HSE06 gives Mg2Zn2S2TeSe (Pm) a calculated smallest direct gap of 2.066 eV and a median energy of the optical transitions of 6.902 eV.
HSEsol predicts that SiGe7 (P-4m2) has a calculated smallest direct gap of 1.077 eV.
DSH predicts that Li8WSe3O16 (P2) has a calculated smallest direct gap of 6.180 eV and a median energy of the optical transitions of 13.45 eV.
r²SCAN gives Cs2Ca2PAs (P4mm) a calculated smallest direct gap of 2.114 eV.
WC gives La4NiO8 (Cmmm) (sheared by +3% between the [010] and [001] axes) a calculated smallest direct gap of 0.872 eV.
HSE06 predicts that Pb7SSe5Te (R3m) has a calculated smallest direct gap of 0.825 eV.
HSE06 gives Mg4Nb2O9 (P6_3/m) a calculated smallest direct gap of 5.692 eV.
OFR2 predicts that HfTa3O6 (R-3) has a calculated smallest direct gap of 1.387 eV.
PBEsol+D3(BJ) gives Mg2AgO6I (R3) a calculated smallest direct gap of 0.749 eV.
r²SCAN+D3(BJ) gives C3Se8 (P-1) (under 1 GPa pressure) a calculated smallest direct gap of 1.359 eV.
r²SCANh predicts that Cd2SSe (P3m1) has a calculated smallest direct gap of 1.760 eV.
r²SCAN+D3(BJ)-ATM predicts that C8H20Cl4Se2Sn (P2_1/c) has a calculated smallest direct gap of 3.076 eV.
PBEsol+U predicts that ScAuV2O7 (C2) has a calculated smallest direct gap of 2.345 eV.
GLLB-SC predicts that silver tetrachloroaurate (C2/m) (under uniaxial strain of +1.5% in the [001] direction) has a calculated smallest direct gap of 1.992 eV.
TASK predicts that BeLi2F4 (I-42m) has a calculated smallest direct gap of 12.32 eV.
DSH+SOC predicts that NaAlSiSe4 (I-4) (lattice fixed to that of AgAlSiSe4) has a calculated smallest direct gap of 4.410 eV.